DFT results

SG4 predicts that the (110) surface of LaRu2AlO6 [Pmn21] (8.9 Å film) has an ionization energy of 3.8 eV.
HSE gives the (001) surface of IrInO4 [P2/c] (5.3 Å film) an ionization energy of 6.6 eV.
DFT-LDA gives a sheet of germanium monophosphide [R-3m] (1-layer slab) an ionization energy of 5.7 eV.
DFT-LDA gives the (010) facet of AgCaSb [Pnma] (9.1-Å-thick slab) an ionization energy of 3.9 eV.
HSE predicts that the (010) facet of ordered TlCl0.6Br0.4 [C2/m] (6.6-Å-thick slab) has an ionization energy of 6.1 eV.
r²SCAN gives the (100) facet of ordered Cs0.2K0.8H [C2/m] (11.7-Å-thick slab) an ionization energy of 3.9 eV.
r2SCAN+SOC predicts that the (11-20) facet of AlMoN2 [P3m1] (6.0-Å-thick slab) has an ionization energy of 3.8 eV.
GGA-PBEsol gives the (110) facet of hafnium(IV) oxide [C2/m] (8.9-Å-thick slab) an ionization energy of 7.2 eV.
r²SCAN gives the (100) facet of Ca4O5Zn [I4] (11.0-Å-thick slab) an ionization energy of 4.2 eV.
DFT-LDA predicts that the (010) surface of Cd3Se2Te [Imm2] (19.8 Å film) has an ionization energy of 5.6 eV.
r²SCAN predicts that a neutral sulfur vacancy defect (Vac_S) (6-fold site) in a sheet of Bi2CaS4 (calculated in a cell of 28 atoms) (remark: doubtful) has an ionization energy of 5.3 eV.
N12 predicts that the (010) surface of Cu2CdGeSeTe3 [Cm] (8.5 Å film) has an ionization energy of 4.8 eV.